Crystal  Symmetry  System  measured  Theory  Remark  Result
WHfK₂F₁₂  Cmmm  -  -  DFT (LDA)  -  D_calc 4.421 g cm⁻³; average distance from each atom to its closest neighbor 1.975 Å; a-axis length 7.228 Å; length of lattice vector b 7.596 Å; c 9.145 Å; ⟨d⟩ from the Hf site to its 6 NNs 1.987 Å
NbTi₃ZrN₅  I4mm  -  -  DFT-PBEsol  -  cell volume per atom 10.1 Å³ per atom
BiAgK₂  Cmcm  +1.5% uniaxial strain along [100], other dimensions held  -  HSE06@PBE  -  calculated energy band gap 1.13 eV
zinc blende SiC  -  -  static permittivity = 9.7 (3C, 300 K)  DFT-PBE  -  static dielectric constant ε0 10.4
ordered Sn₀.₂₅Si₀.₇₅C  Amm2  -  -  GFN1-xTB (tight binding)  -  calculated minimum direct energy gap 1.820 eV
ordered Cd₀.₅Zn₀.₅O  P4̄m2  -2.4% biaxial strain in the (001) plane  -  PET-MAD-S 1.6 (machine-learned potential)  without LO-TO splitting  highest optical phonon frequency at Γ 524 cm⁻¹
Mn2CoAuGe2  P-6m2  -  -  MACE-MPA-0 (machine-learned potential)  not the ground state  cell volume per atom 14.8 Å³ per atom
PbBi  R3̄m  -  -  DFT (r2SCAN)  -  cell volume per atom 33.9 Å³ per atom